ordered SrBr₁.₅I₀.₅ (space group No. 187), ε_biax = +2.25% in the (10-10) plane, all other strains zero by LDA -> conduction-band effective mass 0.40 mₑ
ordered Mg₀.₅Zn₀.₅O (space group No. 156) by GLLB-SC -> conduction-band effective mass 0.33 mₑ
GeSiO4 (space group Fmmm), at 12 GPa by r2SCAN -> conduction-band effective mass 0.59 mₑ
Sc2InGaO6 (space group P-6m2) by PBEsol -> conduction-band effective mass 0.39 mₑ
α-cristobalite SiO2 (space group P41212), +1.12% shear strain between [110] and [001] by PBEsol -> conduction-band effective mass 0.54 mₑ; vs experiment: SiO2 (amorphous): electron mass = 0.5 m_e (film, tunnelling effective mass, thermally grown thin oxide, Fowler-Nordheim tunnelling)
h-BN (space group P63/mmc), +2.4% uniaxial strain along [11-20] by rev-vdW-DF2 -> conduction-band effective mass 0.52 mₑ
ZnPtO₃ (space group No. 63), under 2 GPa by RPBE -> conduction-band effective mass 0.97 mₑ
ScAlO₃ (space group No. 155) by r2SCAN -> conduction-band effective mass 2.02 mₑ
ScGe₂SbTe₅ (space group No. 156) by LDA -> conduction-band effective mass 0.31 mₑ
Li4BaN2 (space group I41/amd) by PBE -> conduction-band effective mass 0.30 mₑ
Rb₂AgSb (space group No. 63), under biaxial strain of +1.6% in the (100) plane by PBEsol -> conduction-band effective mass 0.27 mₑ
LiBiPb₂O₆ (space group No. 146), under biaxial strain of -0.5% in the (0001) plane by PBEsol (remark: doubtful) -> conduction-band effective mass 2.32 mₑ